At the scalar-relativistic Hartree-Fock level, a single gas-phase pair of neutral Se and W atoms (unrestricted formalism, lowest electronic state obtained) (remark: unlike r2SCAN's) shows a number of unpaired electrons (nα − nβ) at r = 1.8 Å of 4 and a number of unpaired electrons (nα − nβ) at r = 2 Å of 4. At the scalar-relativistic ωB97M-V level, an isolated pair of neutral Xe and Re atoms (lowest electronic state found, spin-unrestricted) (remark: unlike r2SCAN's) shows a number of unpaired electrons (nα − nβ) at r = 1.2 Å of 1 and a number of unpaired electrons (nα − nβ) at r = 1.4 Å of 1. At the scalar-relativistic r2SCAN level, the isolated neutral V–V diatomic system (unrestricted formalism, lowest electronic state obtained) shows a number of unpaired electrons (nα − nβ) at r = 1.2 Å of 0.00, a number of unpaired electrons (nα − nβ) at r = 1.3 Å of 2, a number of unpaired electrons (nα − nβ) at r = 1.4 Å of 2 and a number of unpaired electrons (nα − nβ) at r = 1.5 Å of 2. According to scalar-relativistic MP2, an isolated pair of neutral Be and Cs atoms (lowest electronic state found, spin-unrestricted) (remark: unlike r2SCAN's) has a number of unpaired electrons (nα − nβ) at r = 0.45 Å of 1 and a number of unpaired electrons (nα − nβ) at r = 0.5 Å of 1. According to scalar-relativistic Hartree-Fock, a single gas-phase pair of neutral Cl and Mn atoms (unrestricted formalism, lowest electronic state obtained) (remark: unlike r2SCAN's) has a number of unpaired electrons (nα − nβ) at r = 1.5 Å of 6 and a number of unpaired electrons (nα − nβ) at r = 1.6 Å of 6. According to scalar-relativistic ωB97M-V, a single gas-phase pair of neutral O and Pb atoms (unrestricted formalism, lowest electronic state obtained) (remark: unlike r2SCAN's) has a number of unpaired electrons (nα − nβ) at r = 1.1 Å of 0.00. At the scalar-relativistic r2SCAN level, a single gas-phase pair of neutral Li and Ta atoms (unrestricted formalism, lowest electronic state obtained) shows a number of unpaired electrons (nα − nβ) at r = 0.45 Å of 0.00, a number of unpaired electrons (nα − nβ) at r = 0.5 Å of 0.00, a number of unpaired electrons (nα − nβ) at r = 0.6 Å of 0.00, a number of unpaired electrons (nα − nβ) at r = 0.7 Å of 0.00, a number of unpaired electrons (nα − nβ) at r = 0.8 Å of 0.00 and a number of unpaired electrons (nα − nβ) at r = 0.9 Å of 0.00. At the scalar-relativistic r2SCAN level, a single gas-phase pair of neutral O and Si atoms (unrestricted formalism, lowest electronic state obtained) shows a number of unpaired electrons (nα − nβ) at r = 0.8 Å of 0.00, a number of unpaired electrons (nα − nβ) at r = 0.9 Å of 0.00, a number of unpaired electrons (nα − nβ) at r = 1 Å of 0.00, a number of unpaired electrons (nα − nβ) at r = 1.1 Å of 0.00, a number of unpaired electrons (nα − nβ) at r = 1.2 Å of 0.00 and a number of unpaired electrons (nα − nβ) at r = 1.3 Å of 0.00. According to scalar-relativistic r2SCAN, a single gas-phase pair of neutral P and K atoms (unrestricted formalism, lowest electronic state obtained) has a number of unpaired electrons (nα − nβ) at r = 0.15 Å of 2, a number of unpaired electrons (nα − nβ) at r = 0.2 Å of 2, a number of unpaired electrons (nα − nβ) at r = 0.25 Å of 2, a number of unpaired electrons (nα − nβ) at r = 0.3 Å of 2, a number of unpaired electrons (nα − nβ) at r = 0.35 Å of 0.00 and a number of unpaired electrons (nα − nβ) at r = 0.4 Å of 0.00. At the scalar-relativistic r2SCAN level, an isolated pair of neutral Ti and Br atoms (lowest electronic state found, spin-unrestricted) (remark: spin-contaminated, so the true ground state's may differ) shows a number of unpaired electrons (nα − nβ) at r = 1.3 Å of 1, a number of unpaired electrons (nα − nβ) at r = 1.4 Å of 1, a number of unpaired electrons (nα − nβ) at r = 1.5 Å of 1, a number of unpaired electrons (nα − nβ) at r = 1.6 Å of 1 and a number of unpaired electrons (nα − nβ) at r = 1.8 Å of 1. At the scalar-relativistic ωB97M-V level, the isolated neutral Nb–Nb diatomic system (unrestricted formalism, lowest electronic state obtained) (remark: unlike r2SCAN's) shows a number of unpaired electrons (nα − nβ) at r = 2 Å of 2. According to scalar-relativistic r2SCAN, a single gas-phase pair of neutral In and Te atoms (unrestricted formalism, lowest electronic state obtained) has a number of unpaired electrons (nα − nβ) at r = 0.8 Å of 3, a number of unpaired electrons (nα − nβ) at r = 0.9 Å of 1, a number of unpaired electrons (nα − nβ) at r = 1 Å of 1, a number of unpaired electrons (nα − nβ) at r = 1.1 Å of 1, a number of unpaired electrons (nα − nβ) at r = 1.2 Å of 1 and a number of unpaired electrons (nα − nβ) at r = 1.3 Å of 1. According to scalar-relativistic r2SCAN, a single gas-phase pair of neutral Be and Rh atoms (unrestricted formalism, lowest electronic state obtained) has a number of unpaired electrons (nα − nβ) at r = 1.5 Å of 1 and a number of unpaired electrons (nα − nβ) at r = 1.6 Å of 1. At the scalar-relativistic MP2 level, a single gas-phase pair of neutral Ar and Nb atoms (unrestricted formalism, lowest electronic state obtained) (remark: unlike r2SCAN's) shows a number of unpaired electrons (nα − nβ) at r = 0.9 Å of 1, a number of unpaired electrons (nα − nβ) at r = 1.2 Å of 1, a number of unpaired electrons (nα − nβ) at r = 1.4 Å of 3, a number of unpaired electrons (nα − nβ) at r = 1.5 Å of 3 and a number of unpaired electrons (nα − nβ) at r = 1.6 Å of 3. At the scalar-relativistic r2SCAN level, an isolated pair of neutral S and Bi atoms (lowest electronic state found, spin-unrestricted) shows a number of unpaired electrons (nα − nβ) at r = 2.2 Å of 1. At the scalar-relativistic Hartree-Fock level, an isolated pair of neutral Se and Hg atoms (lowest electronic state found, spin-unrestricted) (remark: unlike r2SCAN's) shows a number of unpaired electrons (nα − nβ) at r = 0.35 Å of 2, a number of unpaired electrons (nα − nβ) at r = 0.6 Å of 2, a number of unpaired electrons (nα − nβ) at r = 0.7 Å of 2, a number of unpaired electrons (nα − nβ) at r = 0.8 Å of 2 and a number of unpaired electrons (nα − nβ) at r = 2.2 Å of 2. At the scalar-relativistic ωB97M-V level, the isolated neutral Zr–Zr diatomic system (unrestricted formalism, lowest electronic state obtained) (remark: unlike r2SCAN's) shows a number of unpaired electrons (nα − nβ) at r = 1.8 Å of 2. At the scalar-relativistic r2SCAN level, a single gas-phase pair of neutral Mg and Cs atoms (unrestricted formalism, lowest electronic state obtained) (remark: spin-contaminated, so the true ground state's may differ) shows a number of unpaired electrons (nα − nβ) at r = 0.8 Å of 1 and a number of unpaired electrons (nα − nβ) at r = 1.1 Å of 1. At the scalar-relativistic r2SCAN level, a single gas-phase pair of neutral Cu and Ir atoms (unrestricted formalism, lowest electronic state obtained) shows a number of unpaired electrons (nα − nβ) at r = 0.8 Å of 0.00, a number of unpaired electrons (nα − nβ) at r = 0.9 Å of 0.00, a number of unpaired electrons (nα − nβ) at r = 1 Å of 0.00, a number of unpaired electrons (nα − nβ) at r = 1.1 Å of 0.00, a number of unpaired electrons (nα − nβ) at r = 1.2 Å of 0.00 and a number of unpaired electrons (nα − nβ) at r = 1.3 Å of 0.00. According to scalar-relativistic r2SCAN, a single gas-phase pair of neutral Ca and Pt atoms (unrestricted formalism, lowest electronic state obtained) has a number of unpaired electrons (nα − nβ) at r = 0.3 Å of 2, a number of unpaired electrons (nα − nβ) at r = 0.35 Å of 2, a number of unpaired electrons (nα − nβ) at r = 0.4 Å of 2, a number of unpaired electrons (nα − nβ) at r = 0.45 Å of 2, a number of unpaired electrons (nα − nβ) at r = 0.5 Å of 2 and a number of unpaired electrons (nα − nβ) at r = 0.6 Å of 2. According to scalar-relativistic LDA, a single gas-phase pair of neutral S and Ru atoms (unrestricted formalism, lowest electronic state obtained) (remark: unlike r2SCAN's) has a number of unpaired electrons (nα − nβ) at r = 1.2 Å of 0.00 and a number of unpaired electrons (nα − nβ) at r = 1.6 Å of 0.00. At the scalar-relativistic r2SCAN level, a single gas-phase pair of neutral Al and Zn atoms (unrestricted formalism, lowest electronic state obtained) shows a number of unpaired electrons (nα − nβ) at r = 0.5 Å of 1, a number of unpaired electrons (nα − nβ) at r = 0.6 Å of 1, a number of unpaired electrons (nα − nβ) at r = 0.8 Å of 3, a number of unpaired electrons (nα − nβ) at r = 0.9 Å of 3, a number of unpaired electrons (nα − nβ) at r = 1 Å of 3 and a number of unpaired electrons (nα − nβ) at r = 1.1 Å of 3. At the scalar-relativistic LDA level, a single gas-phase pair of neutral Co and Rb atoms (unrestricted formalism, lowest electronic state obtained) (remark: unlike r2SCAN's) shows a number of unpaired electrons (nα − nβ) at r = 0.4 Å of 2 and a number of unpaired electrons (nα − nβ) at r = 1.8 Å of 0.00. At the scalar-relativistic CCSD(T) level, a single gas-phase pair of neutral Ne and Na atoms (unrestricted formalism, lowest electronic state obtained) (remark: unlike r2SCAN's) shows a number of unpaired electrons (nα − nβ) at r = 0.1 Å of 1, a number of unpaired electrons (nα − nβ) at r = 0.45 Å of 1 and a number of unpaired electrons (nα − nβ) at r = 0.5 Å of 1.